Calculated properties

clean (0001) surface of ruthenium, reaction Al(iBu)3 → Al(iBu)2* + iBu* (Al(iBu)3 = triisobutylaluminium) at a full inhibitor layer of aniline (bound by aniline → C6H6N* + ½ H2; 1.9 per nm²), 1.57 nm² cell, gas at 10 Pa by transition-state theory on r²SCAN+rVV10 (remark: not checked against measurements; an unconfirmed saddle; with estimated vibrations) => log10 of the frequency factor for reaction of the adsorbed molecule in s⁻¹ at 250 °C 13.1, log10 of the forward rate constant from the adsorbed state (s⁻¹) at 250 °C -0.7
bare Cu(111), reaction [CH3S]* + Ru(tmm)(CO)3 → [CH3S]Ru(tmm)(CO)2* + CO (Ru(tmm)(CO)3 = tricarbonyl(trimethylenemethane)ruthenium) at a full inhibitor layer of methanethiol (bound by MeSH → CH3S* + ½ H2; 6.1 per nm²), less one molecule per cell,, 1.48 nm² cell, gas at 10 Pa by transition-state theory on r²SCAN+rVV10 (remark: not checked against measurements; an unconfirmed saddle; with estimated vibrations) => log10 of the frequency factor for reaction of the adsorbed molecule in s⁻¹ at 250 °C 12.6, log10 of the forward rate constant from the adsorbed state (s⁻¹) at 250 °C -2.6, log10 of the reactive sticking coefficient at 250 °C -13.4
pristine (100) surface of TiN, reaction [C2F3O2]* + Mo(CO)6 → [C2F3O2]Mo(CO)5* + CO at a full inhibitor layer of CF3COOH (bound by CF3COOH → C2O2F3* + ½ H2; 5.6 per nm²), 1.78 nm² cell, gas at 10 Pa by transition-state theory on r²SCAN+rVV10 (remark: not checked against measurements; from a constrained structure, not a true saddle; with estimated vibrations) => log10 of the frequency factor for reaction of the adsorbed molecule in s⁻¹ at 250 °C 10.6, log10 of the forward rate constant from the adsorbed state (s⁻¹) at 250 °C -54.1
bare W(110), reaction MoCp2H2 → MoH(C5H5)2* + H* (MoCp2H2 = bis(cyclopentadienyl)dihydridomolybdenum) at a full inhibitor layer of butanethiol (bound by BuSH → C4H9S* + ½ H2; 6.1 per nm²), less one molecule per cell,, 1.48 nm² cell, gas at 10 Pa by transition-state theory on r²SCAN+rVV10 (remark: not checked against measurements; from a constrained structure, not a true saddle; other bonds change too; the inhibitors move aside, over an unknown barrier; the reference layer relaxed to a lower form; the top may be a constrained point on the way into the layer; with estimated vibrations) => log10 of the frequency factor for reaction of the adsorbed molecule in s⁻¹ at 250 °C 12.1, log10 of the forward rate constant from the adsorbed state (s⁻¹) at 250 °C -6.1
a-HfO2 with an OH site density of 6.7 sites/nm², reaction [C6H5FN]* + HfCl4 → Cl* + [C6H5FN]HfCl3 at a full inhibitor layer of FC6H4NH2 (bound by FC6H4NH2 + OH* → C6H5NF* + H2O; 3.3 per nm²), less one molecule per cell,, 1.19 nm² cell, gas at 10 Pa by transition-state theory on r²SCAN+rVV10 (remark: not checked against measurements; from a constrained structure, not a true saddle; one patch of a glass that a learned potential made; with estimated vibrations) => log10 of the frequency factor for reaction of the adsorbed molecule in s⁻¹ at 250 °C 13.1, log10 of the forward rate constant from the adsorbed state (s⁻¹) at 250 °C -2.3